crystal, case, theory, remark, log10 of the uptake rate ratio of W(110) to Si3N4 at 250 °C, log10 of the uptake rate ratio of W(110) to Si3N4 at 400 °C, log10 of the uptake rate ratio of W(110) to Si3N4 at 550 °C
pristine W(110) compared with an amorphous Si3N4 surface carrying 4.3 NH2 and 4.3 NH groups per nm², "initial uptake of Si2Cl6 after the inhibitor aniline (100 Pa; a layer with a one-molecule gap in each cell wherever it stays), under 10 Pa of precursor", transition-state theory on r2SCAN+rVV10 (no better than guessing on published processes), "this method missed its lab check on sticking probabilities; first steps on ideal surfaces, not a film's selectivity; one patch of a glass that a learned potential made; the slab has a lower form; this approach missed its lab check on selectivity; uptake on W(110) may be too high", 1.7, 2.7, 3.4